{"compound": "SbAsV2O8", "space_group": "P1, #1", "method": "DFT (LDA)", "remark": "doubtful", "me* [m₀]": 2.50}
{"compound": "hexagonal indium nitride", "system": "-1% (10-10) biaxial strain", "method": "PET-OMat-S (machine-learned potential)", "lowest q = 0 optical phonon frequency ν_opt (minus sign if imaginary) [cm⁻¹]": 88.51}
{"compound": "ordered HgZnPBr0.5Cl0.5", "space_group": "P3m1, #156", "method": "DFT-PBEsol", "average volume per atom [Å^3/atom]": 24.4}
{"compound": "Hf2Ti2C3N", "space_group": "R-3m, #166", "system": "-1% (0001) biaxial strain", "method": "DFT-PBEsol", "density of states within about 0.2 eV of the Fermi energy [states/eV per atom]": 0.147, "strain energy Es [meV/atom]": 4.168, "mean biaxial stress (tension positive) [GPa]": -6.084}